First-principles data

Q: What does r2SCAN meta-GGA give for Ac2(CN2)S2 [C2/m, #12]?
A: The elastic constant (C44) is 32.2 GPa, the elastic constant (C55) is 42.9 GPa, the elastic constant (C66) is 18.5 GPa, the elastic constant (C15) is -10.7 GPa, the elastic constant (C25) is -0.1 GPa and the elastic constant (C35) is 3.0 GPa.